rhombohedral RbIrS2 in R-3m
functional: r²SCAN+D3(BJ)-ATM
computed smallest direct gap: 1.673 eV

trigonal Hf3ZrSn2C2 in P3m1
functional: MACE-MPA-0 (machine-learned potential)
bulk modulus B: 166 GPa

cubic Ti6CuPd in Pm-3
functional: DFT-r2SCAN
electron-phonon coupling constant λ: 0.723
conduction-electron mean free path at 300 K: 1.720 nm

tetragonal Ir5Co in P4/mmm
functional: optPBE-vdW
density of states N(E) averaged over approximately EF ± 0.4 eV: 1.155 states/eV per atom
spin polarisation of the electronic states near the Fermi level: -6.22 %
maximum atom-resolved spin moment: 1.270 Bohr magnetons